Task: estimate the PBE0-D3(BJ)/SMD//B3LYP-D4 with no outer waters result for the formation of [GaCl2(H2O)4]⁺ from [GaCl(H2O)5]²⁺ and Cl⁻ in water with loss of H2O (remark: the same calculation in ωB97M-V/SMD missed its lab check; the method's mean absolute error on like measurements is 8.8 log units).
Answer: log10 of the stability constant at 25 °C 12.0

Task: estimate the DD-PBE0 on HSE06 geometries result for interstitial O in wurtzite GaN in P63mc (charge -1, spin 1/2, about Cs symmetry, nucleus: Ga with 1 O at 1.80 Å and 3 N at 1.93 to 1.94 Å, 3.13 Å from the atom with the most spin) (remark: this charge is never the stable one).
Answer: ⁶⁹Ga quadrupole coupling constant 38.8 MHz and Voronoi spin population of the atom -0.004 electrons

Q: What does PBEsol give for an asymmetric Σ3 (110)//(114) tilt boundary about [1-10] in BCC W (remark: the same calculation in r2SCAN missed its lab check)?
A: The σ_GB (grain boundary energy) is 2.044 J/m².

Task: estimate the LDA result for Mg/Ti co-substituted GaN in the layered hexagonal phase, kept flat, with cation-site fractions of 8.33% and 8.33%, respectively (zero stress, one Ga40Mg4Ti4N48 special quasirandom structure (SQS)) (remark: not checked against measurements).
Answer: ΔE relative to wurtzite 341.1 meV per formula unit